{"compound": "orthorhombic ordered Cu2Zn0.5Cd0.5AlTe4", "space_group": "Amm2", "method": "LDA", "density of states within about 0.4 eV of the Fermi level [states/eV per atom]": 0.470}
{"compound": "orthorhombic MnRhP", "space_group": "Pnma", "system": "(010) surface, 5.4-Å-thick slab", "method": "r2SCAN", "remark": "doubtful", "surface energy [J/m²]": 1.7}
{"compound": "hexagonal V4C3Si", "space_group": "P63/mmc", "method": "rSCAN", "density of states within about 0.4 eV of the Fermi level [states/eV per atom]": 0.610}
{"compound": "PtPdSi", "space_group": "Pm", "system": "Ga substituting for Pt (site 1 of 3), 1 in 12", "method": "PET-OMat-S (machine-learned potential)", "substitution energy [eV]": 2.0}
{"compound": "tetragonal ordered Ge0.5Si0.5O2", "space_group": "I-4", "system": "Ga_Ge, 1/5 substitution", "method": "PBEsol", "substitution energy [eV]": 2.3}
{"compound": "hexagonal LuPdAl", "space_group": "P-62m", "system": "(10-10) surface, 18.6-Å-thick slab", "method": "r2SCAN+rVV10", "work function [eV]": 3.5}
{"compound": "RuPt2CuAl8", "space_group": "P422", "system": "neutral Pt vacancy (next to 8 Al and 2 Cu), 24-atom cell", "method": "PBEsol", "density of states within about 0.4 eV of the Fermi level [states/eV per atom]": 0.443}
{"compound": "rhombohedral MgLu2TiO6", "space_group": "R-3", "system": "(11-20) surface, 5.4-Å-thick slab", "method": "r2SCAN", "ionization potential [eV]": 6.4}
{"compound": "La6IrCoPt2", "space_group": "R3", "system": "Y substituting for La (site 2 of 2), 1 in 24", "method": "PBEsol", "density of states within about 0.4 eV of the Fermi level [states/eV per atom]": 0.779}
{"compound": "tetragonal ordered RuPdSb0.5As0.5", "space_group": "P-4m2", "method": "PBEsol", "volume [Å³ per atom]": 17}
{"compound": "rhombohedral Hf4Ti3N7", "space_group": "R3m", "method": "vdW-DF2", "remark": "doubtful: it includes the strain energy of another functional's geometry", "formation energy [eV per atom]": -1.6}
{"compound": "Sc2Ti2Sn2N", "space_group": "I4/mmm", "system": "(001) surface, 7.4 Å film", "method": "HSE06", "remark": "doubtful", "work function [eV]": 3.6}
{"compound": "BaPbMgF6", "space_group": "Cmcm", "method": "HSE06", "density [g/cm³]": 6.163, "mean distance to the nearest neighbour [Å]": 2.193, "lattice constant a [Å]": 5.620, "lattice constant b [Å]": 16.49, "lattice constant c [Å]": 5.616, "mean distance from Ba to its 12 nearest neighbours [Å]": 2.864}
{"compound": "Sb2S2Te", "space_group": "R-3m", "system": "sheet, 3 layers", "method": "r2SCAN+D3(BJ)", "cleavage energy [J/m²]": 0.3}
{"compound": "monoclinic SrCa2Zn9", "space_group": "C2/m", "method": "r2SCAN+D3(BJ)-ATM", "density of states within about 0.4 eV of the Fermi level [states/eV per atom]": 0.388}
{"compound": "rhombohedral Zn3V2O8", "space_group": "R-3m", "method": "HISS", "bulk modulus [GPa]": 141, "lab value": "Zn3V2O8 (kagome staircase): bulk modulus 120 GPa (powder, 298 K, XRD compression)"}
{"compound": "triclinic CuNbO3", "space_group": "P-1", "system": "(010) surface, 18.0-Å-thick slab", "method": "BEEF-vdW", "calculated band gap [eV]": 1.1, "lab value": "bulk CuNbO3 (C2/m): band gap 2.0 eV (approximate value)"}
{"compound": "triclinic TaSnPtS6", "space_group": "P1", "system": "vanadium atom occupying a Ta lattice site, 1/4 substitution", "method": "r2SCAN+rVV10", "lattice constant a [Å]": 3.555, "lattice constant b [Å]": 5.773, "lattice constant c [Å]": 9.350}
{"compound": "orthorhombic Sc2NiAl", "space_group": "Pmm2", "system": "neutral Vac_Sc (14-fold site), 32 atoms/cell", "method": "r2SCAN", "remark": "doubtful: the result may have an error that comes from the set-up or the analysis", "mean outward shift of the defect site's first shell of neighbours [Å]": -0.062}
{"compound": "monoclinic MnPdO4", "space_group": "C2/m", "method": "rVV10", "remark": "not the ground state", "calculated widest gap near the Fermi level [eV]": 0.619, "calculated gap between filled and empty levels [eV]": 0.619}
{"compound": "triclinic La5B2N4O2", "space_group": "P-1", "system": "F_O, 1/4 substitution", "method": "PBEsol", "density of states within about 0.4 eV of the Fermi level [states/eV per atom]": 0.264}
{"compound": "cubic RuPdAs", "space_group": "F-43m", "method": "PET-OMAD-S (machine-learned potential)", "longitudinal speed of sound in a polycrystal [km/s]": 5.224, "transverse speed of sound in a polycrystal [km/s]": 2.502, "elastic Debye temperature [K]": 335.3}
{"compound": "Sc3Rh2PdGa3", "space_group": "P-62m", "method": "PET-OMat-S (machine-learned potential)", "formation energy [eV per atom]": -0.8}
{"compound": "MgNbCo2", "system": "(110)-oriented slab, approximately 9 Å thick, with Rh on the outermost Co sites", "method": "PBEsol", "density of states within about 0.2 eV of the Fermi level [states/eV per atom]": 0.743}
{"compound": "SrTa2O6", "system": "(010) film, about 8 Å thick (on the ordered crystal's own axes)", "method": "r2SCAN", "electron affinity [eV]": 2.4}
{"compound": "Sc2MoSi2", "space_group": "P4/mbm", "system": "(100) surface, 10.0 Å film", "method": "MS1", "density of states within about 0.2 eV of the Fermi level [states/eV per atom]": 0.692}
{"compound": "monoclinic Ba2Mg6In", "space_group": "C2/m", "system": "(100) surface, 10.6-Å-thick slab", "method": "r2SCAN", "work function [eV]": 2.7}
{"compound": "hexagonal PdPtGe", "space_group": "P63mc", "system": "(10-10) surface, 14.2-Å-thick slab", "method": "r2SCAN+SOC", "work function [eV]": 4.8}
{"compound": "monoclinic BaSrTiSe4", "space_group": "P21/m", "system": "neutral Vac_Ti, 28-atom supercell, referenced to the pure elements", "method": "PBEsol", "formation energy [eV]": 5.2}
{"compound": "cubic TiRuFeGe", "space_group": "F-43m", "method": "PBEsol+DMFT", "largest lasting moment of a d shell in the paramagnet [μB]": 0.027, "largest instantaneous moment of a d shell [μB]": 1.653}
{"compound": "orthorhombic Mg2PbSnSe4", "space_group": "Pmm2", "system": "neutral Pb_Sn, 32-atom supercell, referenced to the pure elements", "method": "r2SCAN+SOC", "remark": "doubtful: it includes the strain energy of another functional's geometry", "formation energy [eV]": -0.4}
{"compound": "tetragonal BaPt2Ga2", "space_group": "I4/mmm", "method": "HISS", "density of states within about 0.4 eV of the Fermi level [states/eV per atom]": 0.437}